{"compound": "Pd6Au5In", "space_group": "Immm", "method": "DFT-r2SCAN", "formation energy [eV per atom]": -0.25}
{"compound": "GaAlSTe2", "space_group": "Cc", "method": "DFT-r2SCAN", "calculated density [g/cm³]": 4.344, "average nearest-neighbour interatomic distance [Å]": 2.388, "a-axis lattice constant [Å]": 6.998, "b lattice parameter [Å]": 12.32, "length of lattice vector c [Å]": 7.179, "β (conventional cell) [°]": 108.4}
{"compound": "(100) Ca2Pd6Sb surface", "space_group": "C2/m", "system": "19.0 Å thick film", "method": "DFT-r2SCAN", "density of states N(E) averaged over approximately EF ± 0.2 eV [states/eV per atom]": 0.442}
{"compound": "Pt3Ag2Cu2", "space_group": "P-1", "method": "optB88-vdW", "density of states N(E) averaged over approximately EF ± 0.4 eV [states/eV per atom]": 0.571}